DLPNO-CCSD(T)/CBS//B3LYP-D4 plus ωB97M-V/SMD solvation gives the Si–H oxidation reaction between SiH2(OH)-H and CH3C(O)OOH in water (extra explicit H2O: 3, etchant: 1 mol/L, reaction type: multistep oxidation) (remark: this method missed its lab check) a free energy of activation ΔG_act (25 °C, max. rise from reactants or any prior minimum) of 93.0 kJ mol⁻¹ and a log10(k_Eyring/s⁻¹) per bond at 25 °C with 1 mol/L etchant of -3.5.
DFT-r2SCAN gives a Zn atom (bonded to 4 O; 2.52 Å from the defect) at an O vacancy holding one H (charge +1; as H on metal; the missing O was bonded to 2 In and 2 Zn; nearest metals Zn at 2.0 Å, In at 2.1 Å, In at 2.4 Å, Zn at 2.5 Å and Zn at 3.5 Å) in amorphous In-Ga-Zn oxide (In:Ga:Zn = 2:1:3) (remark: such values missed their lab check; a learned potential made the glass) a ⁶⁷Zn NMR quadrupolar coupling parameter C_Q of 27.5 MHz and a quadrupolar asymmetry parameter η_Q of 0.30.
r2SCAN ΔSCF on r2SCAN+rVV10 geometries gives a C atom (bonded to 3 H and C; 2.3 Å above the adsorbate-free surface's top heavy atom) of intact adsorbed SiH2(NHtBu)2 on clean β-Si3N4(0001) slab (adsorbate coverage of 0.67 per nm²) (remark: its lab check passed, but had no case like this; the surface is metastable, as it has a lower form; partly dissociated, with a bond stretched by over 18%; at best metastable, as a reacted form is lower) a binding energy E_b of the carbon 1s level with respect to the vacuum level of the surface without adsorbates (calibrated to one measured line) of 289.65 eV.
PW6B95-D3(BJ)//ωB97X-D3(BJ) gives the metathesis reaction SiHCl3 + BBr3 → SiBrCl3 + BHBr2 in the gas phase (remark: not checked against measurements) a 298 K activation enthalpy for the singlet channel measured from the separated-reactant asymptote of 96.3 kJ mol⁻¹.
r2SCAN+rVV10//rev-vdW-DF2 gives solid Os(C9H12)(acac)2 (C9H12 has SMILES C1=CC2CC=CC(C1)C2) (hypothetical molecular crystal, P-1, primitive cell containing 2 f.u., structure prototype: the Ru analog) (remark: the same calculation in rev-vdW-DF2 missed its lab check on differences between like compounds) a static energy of sublimation ΔE_sub, phonons and molecular vibrations excluded of 143.1 kJ mol⁻¹ and an enthalpy change on sublimation at 298 K of 137.9 kJ mol⁻¹.
DFT-r2SCAN predicts that the vacancy-C pair (V_P–C_P) in zinc-blende indium phosphide (charge state 0) has a q_Bader(In) for one atom 4.0 Å from the defect center of 0.55 e, a q_Bader(In) for one atom 4.2 Å from the defect center of 0.88 e, a q_Bader(P) for one atom 4.7 Å from the defect center of -0.82 e, a q_Bader(P) for one atom 5.3 Å from the defect center of -0.81 e, an average Bader charge of 4 P atoms 5.4 Å from the defect center of -0.83 e and a q_Bader(P) for one atom 5.5 Å from the defect center of -0.82 e.
B2GP-PLYP-D3(BJ)//ωB97X-D3(BJ) gives the gas-phase dissociative ionization e⁻ + Ti(NHtBu)(OMe)3 → Ti(OMe)3 + NHtBu⁺ (rearranged) + 2 e⁻ (remark: not checked against measurements) a thermodynamic energy threshold E_thr at 0 K of 8.34 eV.
B3LYP-D4/C-PCM with no outer waters predicts that aqueous [In(C3H7NO2)(OH)(H2O)4]²⁺ (octahedral, singlet, ligand bound by 1 carboxyl O, protonated at amine N; ligand, in any protonation state: L-alaninate) has a distance from the most positive H to its bonded O atom of 0.973 Å, a zero-point energy of 582.9 kJ mol⁻¹ and a ligancy of In of 6.
ωB97M-V//ωB97X-D3(BJ) gives the gas-phase dissociative electron attachment e⁻ + MgCl(NEtMe) → Mg(NEtMe) + Cl⁻ (remark: not checked against measurements) a thermodynamic energy threshold E_thr at 0 K of 1.38 eV.
DFT-r2SCAN gives Al on Si's site next to B on C's site in 4H-SiC (space group P63mc) (4H polytype, charge 0, on the C site with 4 Si at 1.89 Å and the Si site with 4 C at 1.89 to 1.90 Å) an average Bader charge of 3 Si atoms 2.4 Å from the defect center of 2.59 e, an average Bader charge of 3 C atoms 2.5 Å from the defect center of -2.75 e, a q_Bader(Si) for one atom 3.3 Å from the defect center of 2.74 e, an average Bader charge of 2 Si atoms 3.7 Å from the defect center of 2.74 e, an average Bader charge of 2 C atoms 3.8 Å from the defect center of -2.65 e and a q_Bader(C) for one atom 3.9 Å from the defect center of -2.67 e.
LC-ωPBE-D3(BJ)/SMD//B3LYP-D4 gives the aqueous oxidation of the Si-H bond of SiH(SiH3)2-H (a cluster model of silicon) by HO2⁻ (no further explicit waters, etchant at 1 mol/L, multistep oxidation) (remark: this method missed its lab check; the change with temperature is unreliable; with so few waters the barrier may be far off) a log10(k_Eyring/s⁻¹) per bond at 80 °C with 1 mol/L etchant of 0.2.
harmonic transition-state theory on RPBE//rev-vdW-DF2 predicts that the reaction Co(Me-amd)2* → Co(Me-amd)* + Me-amd* on Si-terminated CoSi2(111) precovered with 2.0 Me-amd per nm² (1.49 nm² cell, Me-amd: N,N'-dimethylacetamidinate) (remark: the layer rearranges into a higher form than its reference, and a lower one may exist; no saddle was found on the path; may be too fast, as any rise to the separated fragments isn't counted; the reactant is unbound in this method, so this means little) has a log₁₀ of the forward rate constant k_f (s⁻¹) at 200 °C of 10.8, a log₁₀ of the forward rate constant k_f (s⁻¹) at 300 °C of 11.2 and a log₁₀ of the forward rate constant k_f (s⁻¹) at 400 °C of 11.5.
DFT-r2SCAN gives an In atom (bonded to 5 O; to 6 O without the defect; 2.38 Å from the defect) at an O vacancy (charge 0; the missing O was bonded to 4 In; nearest metals In at 1.9 Å, In at 2.0 Å, In at 2.4 Å, In at 2.5 Å and In at 3.6 Å) in amorphous In2O3 (remark: such values missed their lab check, which had only other elements; a learned potential made the glass; it may ionize in a larger cell) a nuclear quadrupole interaction constant C_Q(¹¹⁵In) of 134 MHz and a quadrupolar asymmetry parameter η_Q of 0.81.
r2SCAN+rVV10 gives monolayer α-In2Se3 (at +4% biaxial strain, in a form with sixfold metals and the middle anion off-centre, on the polar form's lattice) (remark: not checked against measurements) an energy difference ΔE with respect to the polar phase of 102.82 meV per 5-atom cell.
ωB97X-D3(BJ) predicts that the gas-phase ligand exchange W((CH3)3CN)2(N(CH3)2)2 + Si2H6 → WH((CH3)3CN)2(N(CH3)2) + CH3N(CH3)SiH2SiH3 has an interatomic distance R(W-H) of the newly created bond in the first product of 1.73 Å, a Mayer bond order (MBO) of the newly formed W–H bond in the first product of 0.99, a Hirshfeld stockholder charge on the first product's tungsten atom of 0.55 e, a Si–N internuclear separation for the new bond in the second-listed product of 1.72 Å, a MBO(Si–N) for the new bond in the second product of 1.12 and a Hirshfeld charge q(Si) at the reaction site of product 2 of 0.26 e.
r2SCAN+rVV10//rev-vdW-DF2 predicts that the reaction Hf(N(CH3)2)2(Cp)* → Hf(N(CH3)2)(Cp)* + N(CH3)2* on Si-terminated HfSi(210) (axes b < c < a) (remark: the same calculation in rev-vdW-DF2 missed its lab check) has an energy barrier for the surface reaction from the adsorbed initial state of 1.22 eV.
rev-vdW-DF2//r2SCAN+rVV10 gives the reaction HF(g) → HF(surface, split or whole) on α-quartz SiO2(10-10) with 7.6 vicinal silanols per nm², after adsorbing 0.8 HF per nm² (simulation cell with a 1.31 nm² cross-section parallel to the surface) (remark: not checked against measurements) a coverage-averaged reaction energy, 0 → this coverage of -0.73 eV.
HSE06 on r2SCAN+rVV10 geometries gives vacancy-compensated La-doped ZrO2 in the antipolar Pbca structure, 12.5% La on cation sites, 3.12% V_O on O sites (0% biaxial strain relative to the polar phase's (111) plane, lowest-energy orientation for this phase, one Zr28La4O62 SQS cell) (remark: not checked against measurements) a theoretical bandgap (counting any defect levels) of 5.16 eV.
HSE06-D3(BJ)//r2SCAN+rVV10 predicts that the etch step (*Si)3Si(CH3) + HF(g) → (*Si)2SiF(CH3) + *SiH (HF breaking the Si-Si back bond) on Si(111) with a monolayer of H (one on each outermost Si atom) (computational cell spanning 1.15 nm² in the surface plane) (remark: not checked against measurements) has an E_ads of the reactant (negative if bound) of -0.16 eV and a ΔE_rxn from isolated reactants to product of 0.01 eV.
DFT-r2SCAN gives a Zn atom (bonded to 5 O; 3.65 Å from the defect) at an O vacancy with one H 2.1 Å away (charge -1; as H on metal; the missing O was bonded to 3 Ga; the metals nearest to the vacant site are Ga at 1.5 Å, Ga at 1.7 Å, Ga at 2.5 Å, Ga at 3.5 Å and Zn at 3.5 Å) in amorphous Ga-Zn oxide (Ga:Zn = 5:1) (remark: not checked against measurements; a learned potential made the glass; metals trap two of the electrons; without the cell's charged background, about 0.2 eV higher per unit of positive charge; with the core hole its sign may differ) a ΔE_B(Zn 1s, initial state) with respect to the pristine-film Zn average of -0.46 eV and a ΔE_B(Zn 1s, initial state) with respect to the same site in the defect-free cell of -0.01 eV.
binary-encounter-Bethe (BEB) theory on Hartree-Fock orbitals with an ωB97M-V threshold gives gaseous Cu(nacnac)(NCMe) (name: (acetonitrile)(N,N'-dimethyl-2,4-pentanediiminato)copper) (remark: not checked against measurements) a total ionization cross section at an incident electron energy of 50 eV of 25.8 Å², a total ionization cross section at an incident electron energy of 70 eV of 28.3 Å², a total ionization cross section at an incident electron energy of 100 eV of 28.5 Å², a total ionization cross section at an incident electron energy of 200 eV of 23.9 Å², a total ionization cross section at an incident electron energy of 500 eV of 14.9 Å² and a total ionization cross section at an incident electron energy of 1000 eV of 9.25 Å².
TASK on r2SCAN+rVV10 geometries gives a short-circuited W(110)/Hf0.5Zr0.5O2(001)/W(110) capacitor with a polar Pca2_1 film (8 cation planes thick, ordered alloy, bcc W strained to fit the film, single domain, polarization counted from cubic fluorite, with Si in place of all the outermost cations at its top interface, polarized toward the top interface) (remark: not checked against measurements) an electric field across the film thickness (negative when opposing the polarisation) of -1.0 MV/cm.
DFT-r2SCAN predicts that an O atom (bonded to 1 In and 2 Ga; 2.82 Å from the defect) at an O vacancy with one H 4.1 Å away (charge +1; as H on metal; the missing O was bonded to 3 Ga; the metals nearest to the vacant site are Ga at 2.2 Å, Ga at 2.6 Å, Ga at 2.9 Å, Ga at 3.1 Å and Ga at 3.1 Å) in indium gallium oxide (amorphous, 1 In per 5 Ga) (remark: not checked against measurements; a learned potential made the glass; without the cell's charged background, about 0.2 eV higher per unit of positive charge; with the core hole its sign may differ) has a ΔE_B(O 1s, initial state) with respect to the pristine-film O average of 0.11 eV and a ΔE_B(O 1s, initial state) with respect to the same site in the defect-free cell of -0.13 eV.
DFT-r2SCAN predicts that a Sn-on-Zn substitution (Sn_Zn) in cubic zinc telluride (space group F-43m) (total magnetic moment 0 μB for q = +2 and 1 μB for q = +1) (remark: such values missed their lab check) has a Franck–Condon relaxation energy in charge state +2 after a vertical transition from charge state +1 of 0.27 eV, an electron–phonon coupling strength (Huang–Rhys factor) in charge state +2, from the geometry of charge state +1 of 18, an energy of the effective phonon mode at charge +2, 1D configuration coordinate for the +2/+1 transition of 15 meV, a Franck–Condon relaxation energy in charge state +1 after a vertical transition from charge state +2 of 0.30 eV, an electron–phonon coupling strength (Huang–Rhys factor) in charge state +1, from the geometry of charge state +2 of 20 and an energy of the effective phonon mode at charge +1, 1D configuration coordinate for the +2/+1 transition of 15 meV.